- Lu3FeCo2C3 (P4_2/mmc, no. 131): r2SCAN formation energy -0.36 eV/atom
- Mg2NbN3 (Cc, no. 9): r2SCAN formation energy -1.22 eV/atom
- PtSnO4(CO2) (I4/m, no. 87): r2SCAN+rVV10 formation energy -1.25 eV/atom
- BaPtS3 (Pnma): r2SCAN formation energy -1.20 eV/atom
- yttrium disulfide (P2_1/c, no. 14): r2SCAN+rVV10 formation energy -2.04 eV/atom
- GeV3OS4 (P-1, no. 2): r2SCAN+rVV10 formation energy -1.23 eV/atom
- Ga7C (P-1, no. 2): r2SCAN formation energy 0.04 eV/atom
- CoAgSnGe2 (P2/c, no. 13): r2SCAN formation energy 0.09 eV/atom